[r2SCAN] ZrTiGa6 (P4/mmm): partial DOS of Zr 4d states at EF per eV and Zr atom = 0.55, partial DOS of Ti 3d states at EF per eV and Ti atom = 1.17, partial DOS of Ga 4s states at EF per eV and Ga atom = 0.11, partial DOS of Ga 4p states at EF per eV and Ga atom = 0.20